DFT results

At the DFT-r2SCAN level, monoclinic UAgNaS3 (P2_1/m, monoclinic) shows a nearest neighbours (Ag–S) of 2.51 Å, a nearest neighbours (U–S) of 2.62 Å and a nearest neighbours (Na–S) of 2.80 Å. According to r²SCAN+rVV10, trigonal Hg3SiO2F6 (P-3m1, trigonal) has an electron density of states mass of 0.66 m_e, an effective density of conduction states at 300 K of 1.4e+19 per cm³, a distance to the next conduction band of 3.71 eV, a hole mass of 4.3 m_e, a hole density of states mass of 5.6 m_e and an effective density of valence states at 300 K of 3.4e+20 per cm³.